Simulation summary

hexafluoroacetylacetone (enol) adsorbed on Si(100)-(2×1), with one H on each dimer atom, coverage 0.85 per nm², reacted: C5H3O2F6 (with H from the surface, on Si) by HSE06-D3//r2SCAN+rVV10 (remark: not checked against measurements; other products may be lower) => ΔE$_{ads}$, reactive, from the gas phase (exothermic < 0) -1.74 eV